First-principles data

[r2SCAN meta-GGA] TiIrGa2 (Cmcm), 193Ir Mössbauer spectrum: Ir Mössbauer ΔEQ = 2.28 mm/s, main component Vzz of the EFG tensor at Ir = 14.5 ×10²¹ V/m², asymmetry parameter of the electric field gradient at Ir = 0.37
[r2SCAN with spin–orbit coupling] Mn2Co4Sn2C (I4/mmm): orbital magnetic moment of manganese with spins along c = 0.018 Bohr magnetons, orbital magnetic moment of carbon with spins along c = 0.006 Bohr magnetons, orbital moment of Mn for a-axis magnetisation = 0.014 Bohr magnetons
[r2SCAN meta-GGA] SrO in contact with 4H-SiC (remark: a learned potential made the glass): density of the insulating layer = 4.264 g/cm³, electronic contribution to the insulator's dielectric constant = 3.365
[r2SCAN+rVV10] SnWO4 (010) on Rb2O (111): interface dipole potential = 2.74 eV